DFT results

Calculations on tetragonal CH4N2Se (P-421m, No. 113) ((001) biaxial strain, ε = +2%) with LDA yield a hole mass (harmonic mean over directions) of 2.269 m_e.

Calculations on orthorhombic CClN (Pmmn, No. 59) with r²SCANh yield a theoretical smallest direct gap of 7.253 eV.

With PET-OMat-S (machine-learned potential), we obtain for orthorhombic VRuCoSi3 (Pmm2, No. 25) a shear modulus (Hill average) of 43.66 GPa, a Young's modulus (Hill average) of 120.6 GPa, a Poisson's ratio (Hill average) of 0.381, a longitudinal speed of sound in a polycrystal of 6.296 km/s, a transverse speed of sound in a polycrystal of 2.760 km/s and an elastic Debye temperature of 382.6 K.

With PBEsol, we obtain for monoclinic Pb4Cd2TeSSe4 (C2, No. 5) ((100) biaxial strain, ε = -1.6%) a volume of 26 Å³/atom.

With HSE06, we obtain for cubic LaRuZn4 (F-43m, No. 216) a density of states within about 0.2 eV of the Fermi level of 0.395 states/eV per atom, a shear modulus (Hill average) of 40.46 GPa, a Young's modulus (Hill average) of 106.8 GPa, an elastic constant C11 of 154.5 GPa, an elastic constant C12 of 71.30 GPa and an elastic constant C44 of 39.71 GPa.

With HSE06, we obtain for tetragonal Cd2SnS2Te (I4/mmm, No. 139) (remark: doubtful: it includes the strain energy of another functional's geometry) a formation energy of -0.4 eV/atom.

With HSE06, we obtain for tetragonal Mn2GeAl (P4/mmm, No. 123) a theoretical band gap of 0.0 eV.

With revTPSS, we obtain for trigonal Cs2PdTeO6 (P-3m1, No. 164) (remark: doubtful) a hole mass (harmonic mean over directions) of 5.629 m_e.

Calculations on hexagonal PtZn2Ge (P63/mmc, No. 194) ((0001) biaxial strain, ε = -1.5%) with LDA yield a density of states within about 0.2 eV of the Fermi level of 0.188 states/eV per atom.

With LDA, we obtain for rhombohedral KHfTe2 (R3m, No. 160) a formation energy of -0.9 eV/atom.

With HSE06, we obtain for monoclinic PbGe3SSe3 (Cm, No. 8) a theoretical smallest direct gap of 0.875 eV.

With HSE06, we obtain for chalcopyrite CuBSe2 (I-42d) (+1% biaxial strain in the (100) plane, other dimensions held) an onset of strong absorption (10 per μm) of 3.572 eV, a reflectance at 589 nm of 23.14 %, a refractive index at 589 nm of 2.853, an extinction coefficient at 589 nm of 0.000, a refractive index at 193 nm of 2.048 and an extinction coefficient at 193 nm of 1.601.

With r²SCAN+D3(BJ), we obtain for Si6H12N3OP (R3m) a formation energy of -0.3 eV/atom.

Calculations on cubic CSe2 (Pa-3, No. 205) with PET-OMat-S+D3(BJ) (machine-learned potential) yield a formation energy of 0.7 eV/atom.

Calculations on tetragonal CuFeBi (P4/nmm, No. 129) with LDA yield a magnetic moment of 0.8 μB/atom.

Calculations on trigonal Co2Al3 (P-3m1, No. 164) ((11-20) biaxial strain, ε = +2%) with MACE-MPA-0 (machine-learned potential) yield a volume of 14 Å³/atom.